DFT results

DFT-PBE run on InGaPSb (P3m1, No. 156) finished: volume per atom = 28.2 Å^3/atom
AM05 run on titanium cobalt nickel silicide TiCoNiSi6 (P3m1, No. 156), uniaxial [1-100] strain of +2% finished: volume per atom = 14.0 Å^3/atom
DFT-r2SCAN run on hafnium zirconium titanium oxide HfZr2TiO8 (Cmm2, No. 35), under biaxial strain of -3% in the (001) plane finished: volume per atom = 11.7 Å^3/atom
PET-OMat-S (machine-learned potential) run on WCoNi2Si8 (P4mm) finished: volume per atom = 13.8 Å^3/atom
DFT-PBEsol run on InGa2PSb2 (Imm2, No. 44) finished: volume per atom = 27.4 Å^3/atom
DFT-r2SCAN run on magnesium cadmium sulfide MgCd5S6 (P31m, No. 157), uniaxial [0001] strain of +2% finished: volume per atom = 25.1 Å^3/atom
DFT-PBE run on ordered HgSe0.5Te0.5 (R3m, No. 160) finished: volume per atom = 33.8 Å^3/atom
PET-OMat-S (machine-learned potential) run on yttrium gallium nitride YGaN2 (P3m1, No. 156), under biaxial strain of -1.2% in the (0001) plane finished: volume per atom = 15.0 Å^3/atom